- a free-standing (010) film of 6 cation layers cut from polar orthorhombic (Pca21) Hf0.5Zr0.5O2, polar axis c, Hf and Zr in alternate planes, with 1 NH3 taken up on each face per 27 Å² cell: LDA on r2SCAN+rVV10 geometries (remark: not checked against measurements) surface formation energy (mean of both faces, relative to the crystal and free NH3 at 0 K) 0.88 J m⁻², energy measured from the monoclinic (P21/c) bulk and a reservoir of free NH3 at 0 K 286.4 meV per cation, energy of the uncleaved crystal above the bulk monoclinic phase (space group P21/c) 43.3 meV per cation, adsorption energy per NH3 relative to the bare film (negative if favorable) -1.898 eV
- one Zr atom on free-standing monolayer 1H-WS2 with one W vacancy: rev-vdW-DF2 on r2SCAN+rVV10 geometries (remark: the same calculation in r2SCAN+rVV10 missed its lab check) E_b at the lowest-energy site, relative to the free atom (positive = bound) 13.33 eV, energy at the most stable site relative to an adatom on the pristine sheet -10.83 eV
- Mg-doped InAs (F-43m, 5.6×10²⁰ cm⁻³, 3.12% of In sites substituted), periodic doping, neutral charge state, lattice vectors held at pristine r2SCAN+rVV10 values, SOC off: TASK on r2SCAN geometries (remark: the same calculation in HSE06 missed its lab check) optical bandgap increase with E_F lowered rigidly in the undoped host bands to give the same hole count 0.365 eV, rigid-band m*_opt of the dopant-free host at matched hole concentration 0.460 m_e, unscreened plasma energy of the undoped host in the rigid-band approximation at the same hole concentration 1.29 eV
- initially bare Cu(111), after adsorbing 9.1 O per nm², reaction 1/2 O2(g) → O(surface), 0.66 nm² cell: rev-vdW-DF2//r2SCAN+rVV10 (remark: r2SCAN+rVV10 missed its lab check; a rebuilt layer, which a real surface needn't reach) average reaction energy from zero to this coverage -1.58 eV, incremental reaction energy, averaged from 6.1 per nm² up to this coverage -1.62 eV
- polar orthorhombic (Pca21) ZrO2 with Ge on 6.25% of the cation sites, (001) film at 0% biaxial strain, one quasi-random Zr30Ge2O64 cell, uniform polarization reversal through the tetragonal structure: HSE06 on r2SCAN+rVV10 geometries computed E_g (at the transition state) 5.62 eV
- adsorbed CH3N(C)CH2CH2N on Al/Ni-terminated NiAl(110): rev-vdW-DF2 (remark: this method missed its lab check) formation energy taking CH4(g), NH3(g) and H2(g) as reference states 4.45 eV
- free-standing (010) nanosheet of β-Ga2O3 (C2/m) containing 9 layers of cations, Miller indices referred to a 12.2 × 3.0 × 5.8 Å cell, clean surface: r2SCAN+rVV10 (remark: not checked against measurements) avg. bond length (cation layer no. 1 from the surface, top/bottom avg.) 1.851 Å, avg. bond length (cation layer no. 2 from the surface, top/bottom avg.) 1.897 Å, avg. bond length (cation layer no. 3 from the surface, top/bottom avg.) 1.930 Å, avg. bond length (cation layer no. 4 from the surface, top/bottom avg.) 1.931 Å, avg. bond length (cation layer no. 5 from the surface, top/bottom avg.) 1.930 Å
- amorphous multicomponent oxide with In, Ga and Zn cations in a mole ratio of 2:1:1, In atom (with a share of the trapped electrons; neighbours O at 2.12, 2.12, 2.13 and 2.58 Å; nearest metal In at 2.73 Å; 4.97 Å from the defect) at interstitial H (charge -1; as a hydroxyl; nearest metals In at 2.7 Å, In at 2.8 Å, In at 2.9 Å, Ga at 2.9 Å and Ga at 2.9 Å): HSE06 on r2SCAN geometries (remark: such values missed their lab check, which had only other elements; a learned potential made the glass; metals trap two of the electrons, and in HSE06 such forms are almost never as stable as charge +1; includes a lasting rearrangement of the glass) ¹¹⁵In nuclear quadrupole coupling constant (C_Q) -160 MHz, quadrupolar asymmetry 0.73